We ran HSE06 ΔSCF on r2SCAN geometries on the metal atom (of those within 4 Å) whose 1s level changes most at an O vacancy (charge +2) in non-crystalline In-Zn oxide of metal composition In:Zn = 1:2 (remark: not checked against measurements; a learned potential made the glass; without the cell's charged background, about 0.2 eV higher per unit of positive charge; some sites aren't minima in HSE06; some sites include a lasting rearrangement of the glass) and found that its ΔE_B(In 3d) relative to the In average in the defect-free film (mean of 9 sites where the atom is In) is 0.34 eV, its minimum In 3d core-level binding-energy shift over 9 In sites (relative to the In mean in the defect-free film) is -0.02 eV and its In 3d core-level shift (CLS) from the mean In 3d BE of the defect-free film, maximum across the 9 sites that are In is 0.61 eV.
When an In atom (with a share of the trapped electrons; neighbours O at 2.14, 2.23 and 2.24 Å; nearest metal In at 2.93 Å; 2.0 Å from the defect) at an O vacancy with one H 3.7 Å away (charge -1; as H on metal; the missing O was bonded to 1 In and 2 Ga; the metals nearest to the vacant site are In at 1.5 Å, In at 2.0 Å, In at 2.4 Å, In at 3.3 Å and Ga at 3.3 Å) in non-crystalline In-Ga oxide of metal composition In:Ga = 1:1 is calculated with HSE06 ΔSCF on r2SCAN geometries (remark: not checked against measurements; a learned potential made the glass; it may ionize in a larger cell; metals trap two of the electrons, and in HSE06 such forms are almost never as stable as charge +1; without the cell's charged background, about 0.2 eV higher per unit of positive charge), the In 3d XPS binding energy shift vs. the mean over In atoms in the defect-free film is -0.71 eV.
When an In atom (neighbours O at 2.09, 2.10, 2.20, 2.21 and 2.21 Å; nearest metal Zn at 2.97 Å) in non-crystalline In-Zn oxide of metal composition In:Zn = 1:5 (defect-free, quenched sample 4) is calculated with LAK ΔSCF on r2SCAN geometries (remark: not checked against measurements; a learned potential made the glass), the In 3d XPS binding energy shift vs. the mean over In atoms in the defect-free film is -0.09 eV.
When an In atom (bonded to 5 O at 2.07 to 2.46 Å and 1 S at 2.68 Å; bonded to the added S; 0.9 Å into the amorphous HfO2 from the interface) at an O vacancy with added S (charge +6; 2.2 Å into the amorphous HfO2 from the interface) in a stack of amorphous HfO2 on amorphous In2O3 is calculated with HSE06 ΔSCF (remark: atoms' shifts narrowly missed their lab check; one small model of the interface; includes a wider rearrangement of the stack), the ΔBE (In 3d, same atom, with defect minus without) is 1.14 eV.
We ran r2SCAN ΔSCF on an In atom (neighbours O at 2.06, 2.10, 2.14, 2.19 and 2.45 Å; nearest metal In at 3.09 Å; 2.26 Å from the defect) at an O vacancy (charge +2; the missing O was bonded to 3 In; nearest metals In at 2.3 Å, In at 2.5 Å, In at 2.8 Å, In at 3.0 Å and In at 3.1 Å) in a-InGaZnO (In:Ga:Zn = 4:1:1) (remark: not checked against measurements; a learned potential made the glass; without the cell's charged background, about 0.2 eV higher per unit of positive charge) and found that its In 3d XPS binding energy shift vs. the mean over In atoms in the defect-free film is 0.70 eV.
We ran r2SCAN ΔSCF on an In atom (neighbours O at 2.05, 2.06, 2.07 and 2.11 Å; nearest metal In at 3.32 Å; 2.23 Å from the defect) at an O vacancy (charge +2; the missing O was bonded to 3 In; nearest metals In at 2.1 Å, In at 2.2 Å, In at 2.5 Å, In at 3.4 Å and In at 3.8 Å) in In2O3 (amorphous) (remark: not checked against measurements; a learned potential made the glass; without the cell's charged background, about 0.2 eV higher per unit of positive charge) and found that its In 3d XPS binding energy shift vs. the mean over In atoms in the defect-free film is 0.67 eV.
When an In atom (neighbours O at 2.06, 2.09, 2.09, 2.09 and 2.28 Å; nearest metal In at 3.25 Å; 2.26 Å from the defect) at an O vacancy (charge +2; the missing O was bonded to 3 In and 1 Zn; nearest metals In at 2.3 Å, In at 2.3 Å, In at 2.6 Å, Zn at 2.7 Å and In at 3.3 Å) in amorphous In-Zn oxide (In:Zn = 2:1) is calculated with r2SCAN ΔSCF (remark: not checked against measurements; a learned potential made the glass; includes a lasting rearrangement of the glass; without the cell's charged background, about 0.2 eV higher per unit of positive charge), the In 3d XPS binding energy shift vs. the mean over In atoms in the defect-free film is 0.07 eV.
We ran r2SCAN ΔSCF on an In atom (neighbours O at 2.11, 2.12, 2.17, 2.24 and 2.39 Å; H at 1.81 Å; nearest metal In at 3.29 Å; 1.81 Å from the defect) at interstitial H (charge -1; as H on metal; nearest metals In at 1.8 Å, In at 2.1 Å, In at 2.8 Å, In at 3.1 Å and In at 3.2 Å) in non-crystalline In-Zn oxide of metal composition In:Zn = 5:1 (remark: not checked against measurements; a learned potential made the glass; usually not the lowest form at this charge; without the cell's charged background, about 0.2 eV higher per unit of positive charge) and found that its In 3d XPS binding energy shift vs. the mean over In atoms in the defect-free film is -0.38 eV.
We ran r2SCAN ΔSCF on an In atom (neighbours O at 2.08, 2.10, 2.12, 2.18 and 2.23 Å; nearest metal Ga at 2.98 Å; 2.53 Å from the defect) at an O vacancy (charge +2; the missing O was bonded to 1 In, 1 Ga and 2 Zn; nearest metals Zn at 1.9 Å, Ga at 2.0 Å, Zn at 2.4 Å, In at 2.5 Å and Ga at 3.2 Å) in InGaZnO4 (amorphous) (remark: not checked against measurements; a learned potential made the glass; without the cell's charged background, about 0.2 eV higher per unit of positive charge) and found that its In 3d XPS binding energy shift vs. the mean over In atoms in the defect-free film is 0.11 eV.
We ran r2SCAN ΔSCF on HSE06 geometries on an In atom (bonded to 6 O at 2.06 to 2.43 Å; 2.4 Å from the defect's centre; 5.3 Å into the amorphous InGa3Zn2O8 from the other interface) at an O vacancy (charge +2; 6.5 Å into the amorphous InGa3Zn2O8 from the interface) in a stack of all-amorphous Al2O3-on-InGa3Zn2O8 stack (remark: atoms' shifts narrowly missed their lab check; one small model of the interface; includes a wider rearrangement of the stack; atoms move off their sites) and found that its In 3d binding energy shift relative to the average inside the defect-free amorphous InGa3Zn2O8 is 0.56 eV.
We ran r2SCAN ΔSCF on an In atom (with a share of the trapped electrons; neighbours O at 2.08, 2.20, 2.24 and 2.25 Å; nearest metal Zn at 2.71 Å; 2.08 Å from the defect) at an O vacancy (charge 0; the missing O was bonded to 3 In and 1 Zn; nearest metals Zn at 1.6 Å, In at 2.1 Å, In at 2.3 Å, In at 2.8 Å and In at 2.9 Å) in a-InGaZnO (In:Ga:Zn = 5:1:6) (remark: not checked against measurements; a learned potential made the glass) and found that its In 3d XPS binding energy shift vs. the mean over In atoms in the defect-free film is -0.54 eV.
When a metal with a share of the trapped electrons at an O vacancy holding one H (charge -1; with two electrons trapped on metals) in a-InGaZnO (In:Ga:Zn = 3:2:1) is calculated with HSE06 ΔSCF on r2SCAN geometries (remark: not checked against measurements; a learned potential made the glass; without the cell's charged background, about 0.2 eV higher per unit of positive charge; most sites may ionize in a larger cell; some sites include a lasting rearrangement of the glass; most sites are probably less stable than at charge +1), the minimum In 3d core-level binding-energy shift over 39 In sites (relative to the In mean in the defect-free film) is -1.13 eV, the In 3d core-level shift (CLS) from the mean In 3d BE of the defect-free film, maximum across the 39 sites that are In is -0.02 eV, the ΔE_B(In 3d) relative to the In average in the defect-free film (mean of the 10 sites coordinated to 3 O) is -0.51 eV, the ΔE_B(In 3d) relative to the In average in the defect-free film (mean of the 14 sites coordinated to 4 O) is -0.49 eV, the relative In 3d binding energy (In mean in the defect-free film set to zero), mean across the 3 sites with 4 O + 1 H coordination is -0.40 eV and the ΔE_B(In 3d) relative to the In average in the defect-free film (mean of the 10 sites coordinated to 5 O) is -0.55 eV.
When an In atom (with a share of the trapped electrons; neighbours O at 2.16, 2.18, 2.19 and 2.38 Å; nearest metal In at 2.86 Å; 2.07 Å from the defect) at an O vacancy with one H 3.1 Å away (charge -1; as H on metal; the missing O was bonded to 1 In, 1 Ga and 2 Zn; the metals nearest to the vacant site are In at 1.7 Å, In at 2.1 Å, Zn at 2.2 Å, Ga at 2.7 Å and Zn at 3.2 Å) in a-InGaZnO (In:Ga:Zn = 1:1:2) is calculated with r2SCAN ΔSCF (remark: not checked against measurements; a learned potential made the glass; metals trap two of the electrons, and in HSE06 such forms are almost never as stable as charge +1; includes a lasting rearrangement of the glass; without the cell's charged background, about 0.2 eV higher per unit of positive charge), the In 3d XPS binding energy shift vs. the mean over In atoms in the defect-free film is -0.34 eV.
When the nearest metal to an H on metal at interstitial H (charge -1) in amorphous In-Ga-Zn oxide (In:Ga:Zn = 2:1:3) is calculated with r2SCAN ΔSCF (remark: not checked against measurements; a learned potential made the glass; without the cell's charged background, about 0.2 eV higher per unit of positive charge; some sites include a lasting rearrangement of the glass; most sites probably have a lower form), the relative In 3d binding energy (In mean in the defect-free film set to zero), mean across the 3 sites with 4 O + 1 H coordination is -0.13 eV and the relative In 3d binding energy (In mean in the defect-free film set to zero), mean across the 3 sites with 5 O + 1 H coordination is -0.17 eV.
When an In atom (neighbours O at 2.08, 2.12, 2.14, 2.15 and 2.22 Å; nearest metal Zn at 3.27 Å; 2.44 Å from the defect) at an O vacancy (charge +2; the missing O was bonded to 3 In; nearest metals In at 2.4 Å, In at 2.5 Å, In at 3.0 Å, Zn at 3.1 Å and In at 3.2 Å) in a-InGaZnO (In:Ga:Zn = 3:1:1) is calculated with HSE06 ΔSCF on r2SCAN geometries (remark: not checked against measurements; a learned potential made the glass; without the cell's charged background, about 0.2 eV higher per unit of positive charge), the In 3d XPS binding energy shift vs. the mean over In atoms in the defect-free film is 0.40 eV.
When an In atom (with a share of the trapped electrons; neighbours O at 2.16, 2.17 and 2.57 Å; H at 1.74 Å; nearest metal In at 2.76 Å; 1.53 Å from the defect) at an O vacancy with one H 2.4 Å away (charge -1; as H on metal; the missing O was bonded to 2 In, 1 Ga and 1 Zn; the metals nearest to the vacant site are In at 1.5 Å, In at 1.8 Å, Zn at 2.6 Å, Ga at 2.9 Å and Zn at 3.7 Å) in a-InGaZnO (In:Ga:Zn = 5:1:3) is calculated with r2SCAN ΔSCF (remark: not checked against measurements; a learned potential made the glass; it may ionize in a larger cell; metals trap two of the electrons, and in HSE06 such forms are almost never as stable as charge +1; without the cell's charged background, about 0.2 eV higher per unit of positive charge), the In 3d XPS binding energy shift vs. the mean over In atoms in the defect-free film is -0.58 eV.
We ran r2SCAN ΔSCF on an In atom (neighbours O at 2.15, 2.16, 2.16 and 2.23 Å; H at 1.68 Å; nearest metal Ga at 2.87 Å; 1.68 Å from the defect) at an O vacancy holding one H (charge -1; as H on metal; the missing O was bonded to 1 In and 2 Ga; nearest metals Ga at 1.4 Å, Ga at 1.6 Å, In at 2.4 Å, Ga at 2.9 Å and Ga at 3.4 Å) in amorphous In-Ga oxide (In:Ga = 1:5) (remark: not checked against measurements; a learned potential made the glass; metals trap two of the electrons, and in HSE06 such forms are almost never as stable as charge +1; without the cell's charged background, about 0.2 eV higher per unit of positive charge) and found that its In 3d XPS binding energy shift vs. the mean over In atoms in the defect-free film is -0.38 eV.
We ran HSE06 ΔSCF on r2SCAN geometries on an In atom (neighbours O at 2.09, 2.15, 2.18, 2.23 and 2.55 Å; H at 1.82 Å; nearest metal Zn at 2.80 Å; 1.82 Å from the defect) at an O vacancy with one H 3.4 Å away (charge -1; as H on metal; the missing O was bonded to 3 In and 1 Zn; the metals nearest to the vacant site are Zn at 1.6 Å, In at 1.9 Å, In at 1.9 Å, In at 2.8 Å and In at 3.4 Å) in non-crystalline In-Zn oxide of metal composition In:Zn = 1:1 (remark: not checked against measurements; a learned potential made the glass; it may ionize in a larger cell; metals trap two of the electrons, and in HSE06 such forms are almost never as stable as charge +1; without the cell's charged background, about 0.2 eV higher per unit of positive charge) and found that its In 3d XPS binding energy shift vs. the mean over In atoms in the defect-free film is -0.10 eV.
We ran LAK ΔSCF on r2SCAN geometries on an In atom (with a share of the trapped electrons; neighbours O at 2.16, 2.25, 2.27 and 2.28 Å; nearest metal Zn at 2.72 Å; 1.8 Å from the defect) at an O vacancy (charge 0; the missing O was bonded to 2 In and 2 Zn; nearest metals Zn at 1.4 Å, In at 1.8 Å, Zn at 2.3 Å, In at 3.1 Å and Zn at 3.2 Å) in amorphous In-Ga-Zn oxide (In:Ga:Zn = 1:3:2) (remark: not checked against measurements; a learned potential made the glass) and found that its In 3d XPS binding energy shift vs. the mean over In atoms in the defect-free film is -0.24 eV.
When a metal with a share of the trapped electrons at an O vacancy holding one H (charge -1; with two electrons trapped on metals) in a-InGaZnO (In:Ga:Zn = 3:1:2) is calculated with r2SCAN ΔSCF (remark: not checked against measurements; a learned potential made the glass; without the cell's charged background, about 0.2 eV higher per unit of positive charge; most sites may ionize in a larger cell; some sites aren't minima in HSE06; some sites include a lasting rearrangement of the glass; most sites are probably less stable than at charge +1), the ΔE_B(In 3d) relative to the In average in the defect-free film (mean of the 7 sites coordinated to 5 O) is -0.34 eV.
When an In atom (bonded to 5 O at 2.06 to 2.34 Å; 5.3 Å from the defect's centre; 7.0 Å into the amorphous In3GaZn2O8 from the other interface) at an O vacancy with added N (charge +4; spin moment 1 μB; 6.9 Å into the amorphous In3GaZn2O8 from the interface) in a stack of amorphous Al2O3 on amorphous In3GaZn2O8 is calculated with PBEsol ΔSCF on HSE06 geometries (remark: atoms' shifts narrowly missed their lab check; one small model of the interface; the mean of any spin-split line; includes a wider rearrangement of the stack; an unsure alignment; atoms move off their sites), the ΔBE (In 3d, same atom, with defect minus without) is 0.77 eV.
We ran r2SCAN ΔSCF on an In atom (neighbours O at 2.07, 2.11, 2.14 and 2.34 Å; H at 1.73 Å; nearest metal In at 3.45 Å; 1.73 Å from the defect) at interstitial H (charge -1; as H on metal; nearest metals In at 1.7 Å, In at 2.0 Å, In at 3.0 Å, In at 3.3 Å and In at 3.4 Å) in non-crystalline In-Ga oxide of metal composition In:Ga = 3:1 (remark: not checked against measurements; a learned potential made the glass; usually not the lowest form at this charge; without the cell's charged background, about 0.2 eV higher per unit of positive charge) and found that its In 3d XPS binding energy shift vs. the mean over In atoms in the defect-free film is -0.18 eV.
We ran HSE06 ΔSCF on r2SCAN geometries on an In atom (neighbours O at 2.08, 2.15, 2.24 and 2.31 Å; H at 1.76 Å; nearest metal Zn at 2.95 Å; 1.76 Å from the defect) at interstitial H (charge -1; as H on metal; nearest metals In at 1.8 Å, Zn at 2.5 Å, Zn at 2.6 Å, Zn at 2.7 Å and Zn at 3.2 Å) in amorphous In-Zn oxide (In:Zn = 1:3) (remark: not checked against measurements; a learned potential made the glass; usually not the lowest form at this charge; without the cell's charged background, about 0.2 eV higher per unit of positive charge) and found that its In 3d XPS binding energy shift vs. the mean over In atoms in the defect-free film is -0.31 eV.